| Compound | Symmetry | Method | Remark | E_f [eV/atom] |
|---|---|---|---|---|
| YIn2Te2S2 | Cm, #8 | r2SCAN meta-GGA | - | -1.00 |
| Sr2AsI | R-3m, #166 | DFT-LDA | doubtful: it includes the strain energy of another functional's geometry | -1.61 |